| Formula | Symmetry | Case | Theory | Result |
|---|---|---|---|---|
| lead metasilicate | Pm-3m | +1.6% biaxial strain in the (111) plane, other dimensions held | PBE+SOC | computed band gap 0.87 eV |
| Al3NPSb | P3m1 | - | DFT (LDA) | density of states within about 0.2 eV of the Fermi level 0.237 states/eV per atom |
| In2GaNSb2 | P3m1 | - | DFT (PBE) | elastic constant C33 98.51 GPa; elastic constant C44 19.88 GPa; Poisson's ratio (Hill average) 0.321; longitudinal speed of sound in a polycrystal 3.603 km/s; transverse speed of sound in a polycrystal 1.851 km/s; elastic Debye temperature 205.8 K |
| ordered TiGe0.5Si1.5 | C2 | -4.5% biaxial strain in the (001) plane | DFT (PBEsol) | density of states within about 0.2 eV of the Fermi level 0.376 states/eV per atom; energy relative to the unstrained cell 71.40 meV/atom; mean in-plane stress, positive in tension -19.26 GPa |
| chalcopyrite AGS | - | +3% biaxial strain in the (001) plane, other dimensions held | DFT (PBE) | mean distance to the nearest neighbour 2.433 Å; shortest distance from Ga to its first shell of neighbours 2.365 Å; longest distance from Ga to its first shell of neighbours 2.365 Å |
| ordered Hf0.5Ti0.5O2 | P21212 | - | DFT (PBEsol) | volume 11.1 Å³ per atom |
| orthorhombic ZnSiN2 | Pna21 | - | hybrid DFT (HSE06) | computed smallest direct gap 5.153 eV |
| Ba2HfZrO6 | Fm-3m | -1% biaxial strain in the (001) plane | DFT (PBE) | hole mass (harmonic mean over directions) 1.133 m_e |
| InSc3AlN5 | R3m | - | MACE-MPA-0 (machine-learned potential) | lowest optical phonon at the zone centre (negative if imaginary) 92.13 cm⁻¹ |
| Ga4P2AsSb | Cm | - | PET-MAD-S 1.6 (machine-learned potential) | volume 22.9 Å³ per atom |
| In3P2Sb | P3m1 | - | DFT (LDA) | bulk modulus 60 GPa |
| Ca2H2ClBr | P4mm | -3% biaxial strain in the (001) plane | PBE+D3(BJ) | lowest optical phonon at the zone centre (negative if imaginary) 101.4 cm⁻¹; mean electronic relative permittivity 3.902 |